Calculated properties

r2SCAN+rVV10 gives La2YFeBi (P4/mmm) a plasma frequency ωp of 4.40 eV, a Fermi velocity vF (rms) of 5.62 ×10⁵ m/s, a bulk resistivity × electron mean free path of 15.0 ×10⁻¹⁶ Ω m², a smallest intraband plasma frequency of 3.72 eV, an ωp,max of 4.71 eV and a product of resistivity and electron mean free path along the most favourable axis of 13.6 ×10⁻¹⁶ Ω m².
r²SCAN gives Y3GeSe2 (Immm) a plasma frequency ωp of 3.98 eV, a Fermi velocity vF (rms) of 7.41 ×10⁵ m/s, a bulk resistivity × electron mean free path of 23.4 ×10⁻¹⁶ Ω m², a smallest intraband plasma frequency of 3.67 eV, an ωp,max of 4.29 eV and a product of resistivity and electron mean free path along the most favourable axis of 21.0 ×10⁻¹⁶ Ω m².
r²SCAN predicts that La3RuSn (Pm) has a plasma frequency ωp of 1.65 eV, a Fermi velocity vF (rms) of 2.21 ×10⁵ m/s, a bulk resistivity × electron mean free path of 43.2 ×10⁻¹⁶ Ω m², a smallest intraband plasma frequency of 1.45 eV, an ωp,max of 1.76 eV and a product of resistivity and electron mean free path along the most favourable axis of 37.9 ×10⁻¹⁶ Ω m².
r²SCAN predicts that YMg5Ni (Cmcm) has a plasma frequency ωp of 4.11 eV, a Fermi velocity vF (rms) of 5.42 ×10⁵ m/s, a bulk resistivity × electron mean free path of 16.9 ×10⁻¹⁶ Ω m², a smallest intraband plasma frequency of 3.22 eV, an ωp,max of 4.84 eV and a product of resistivity and electron mean free path along the most favourable axis of 12.6 ×10⁻¹⁶ Ω m².
r²SCAN gives La3Ni4In7 (C2/m) a plasma frequency ωp of 2.95 eV, a Fermi velocity vF (rms) of 3.59 ×10⁵ m/s, a bulk resistivity × electron mean free path of 22.0 ×10⁻¹⁶ Ω m², a smallest intraband plasma frequency of 2.20 eV, an ωp,max of 3.92 eV and a product of resistivity and electron mean free path along the most favourable axis of 13.4 ×10⁻¹⁶ Ω m².
r²SCAN predicts that Sc5Ru6Sn (Cmmm) has a plasma frequency ωp of 4.76 eV, a Fermi velocity vF (rms) of 4.39 ×10⁵ m/s, a bulk resistivity × electron mean free path of 10.5 ×10⁻¹⁶ Ω m², a smallest intraband plasma frequency of 4.46 eV, an ωp,max of 5.15 eV and a product of resistivity and electron mean free path along the most favourable axis of 8.90 ×10⁻¹⁶ Ω m².
r²SCAN gives V2Mo2Al (C2/m) a plasma frequency ωp of 2.39 eV, a Fermi velocity vF (rms) of 1.82 ×10⁵ m/s, a bulk resistivity × electron mean free path of 17.2 ×10⁻¹⁶ Ω m², a smallest intraband plasma frequency of 2.15 eV, an ωp,max of 2.51 eV and a product of resistivity and electron mean free path along the most favourable axis of 15.7 ×10⁻¹⁶ Ω m².
r²SCAN predicts that RhPd4Pt4 (I4/mmm) has a plasma frequency ωp of 6.25 eV, a Fermi velocity vF (rms) of 4.33 ×10⁵ m/s, a bulk resistivity × electron mean free path of 6.55 ×10⁻¹⁶ Ω m², a smallest intraband plasma frequency of 6.14 eV, an ωp,max of 6.46 eV and a product of resistivity and electron mean free path along the most favourable axis of 6.04 ×10⁻¹⁶ Ω m².
r²SCAN gives La2Au4Zn5 (Fmmm) a plasma frequency ωp of 3.43 eV, a Fermi velocity vF (rms) of 4.92 ×10⁵ m/s, a bulk resistivity × electron mean free path of 22.5 ×10⁻¹⁶ Ω m², a smallest intraband plasma frequency of 2.77 eV, an ωp,max of 3.99 eV and a product of resistivity and electron mean free path along the most favourable axis of 17.2 ×10⁻¹⁶ Ω m².
r²SCAN gives Co6InAs4 (P-6m2) a plasma frequency ωp of 1.56 eV, a Fermi velocity vF (rms) of 1.49 ×10⁵ m/s, a bulk resistivity × electron mean free path of 33.0 ×10⁻¹⁶ Ω m², a smallest intraband plasma frequency of 1.44 eV, an ωp,max of 1.62 eV and a product of resistivity and electron mean free path along the most favourable axis of 30.9 ×10⁻¹⁶ Ω m².
r²SCAN predicts that LaMg5P4 (P-3m1) has a plasma frequency ωp of 2.60 eV, a Fermi velocity vF (rms) of 6.08 ×10⁵ m/s, a bulk resistivity × electron mean free path of 44.3 ×10⁻¹⁶ Ω m², a smallest intraband plasma frequency of 0.25 eV, an ωp,max of 3.18 eV and a product of resistivity and electron mean free path along the most favourable axis of 29.6 ×10⁻¹⁶ Ω m².
r²SCAN gives MgAg7In2Sn2 (I4/mmm) a plasma frequency ωp of 5.78 eV, a Fermi velocity vF (rms) of 8.83 ×10⁵ m/s, a bulk resistivity × electron mean free path of 13.7 ×10⁻¹⁶ Ω m², a smallest intraband plasma frequency of 4.38 eV, an ωp,max of 6.36 eV and a product of resistivity and electron mean free path along the most favourable axis of 11.6 ×10⁻¹⁶ Ω m².
r²SCAN gives Y4SiS3 (Pm-3m) a plasma frequency ωp of 4.34 eV, a Fermi velocity vF (rms) of 7.28 ×10⁵ m/s and a bulk resistivity × electron mean free path of 19.4 ×10⁻¹⁶ Ω m².
r²SCAN predicts that CoRh3 (Pm-3m) has a plasma frequency ωp of 6.76 eV, a Fermi velocity vF (rms) of 4.78 ×10⁵ m/s, a bulk resistivity × electron mean free path of 5.83 ×10⁻¹⁶ Ω m² and a transport spin polarization Pt of 3 %.
r²SCAN gives La2Pd2Sn (P4/mbm) a plasma frequency ωp of 3.55 eV, a Fermi velocity vF (rms) of 4.89 ×10⁵ m/s, a bulk resistivity × electron mean free path of 20.2 ×10⁻¹⁶ Ω m², a smallest intraband plasma frequency of 3.18 eV, an ωp,max of 4.20 eV and a product of resistivity and electron mean free path along the most favourable axis of 16.4 ×10⁻¹⁶ Ω m².
r²SCAN predicts that CuAgAu2 (I4/mmm) has a plasma frequency ωp of 8.40 eV, a Fermi velocity vF (rms) of 12.7 ×10⁵ m/s, a bulk resistivity × electron mean free path of 9.25 ×10⁻¹⁶ Ω m², a smallest intraband plasma frequency of 8.40 eV, an ωp,max of 8.42 eV and a product of resistivity and electron mean free path along the most favourable axis of 9.25 ×10⁻¹⁶ Ω m².